DFT results

H abstraction from HCHO* forming HCO* and H* on Ru(0001) functionalized with 2.5 acac per nm², 1.59 nm² cell, acac: acetylacetonate; RPBE//rev-vdW-DF2 (remark: the clean surface's cell may differ in width); change in transition-state energy from the clean surface, with both energies relative to the gas 0.67 eV
reaction N2H4* → 2 NH2* on Rh(211) precovered with 1.7 hfac per nm², 1.78 nm² cell, hfac: hexafluoroacetylacetonate; RPBE//rev-vdW-DF2 (remark: the layer has a lower arrangement that the search missed; the search may have missed a lower arrangement of the layer; the clean surface's cell may differ in width); change in transition-state energy from the clean surface, with both energies relative to the gas -0.30 eV
reaction Ir(cod)(Cp)* → Ir(cod)* + (Cp)* on Ir(111) precovered with 7.4 O per nm², 1.61 nm² cell, cod: 1,5-cyclooctadiene; rev-vdW-DF2 (remark: this method missed its lab check on clean surfaces' barriers; DFT didn't follow the whole path; the clean surface's value is doubtful; it binds differently on the clean surface); change in transition-state energy from the clean surface, with both energies relative to the gas 0.42 eV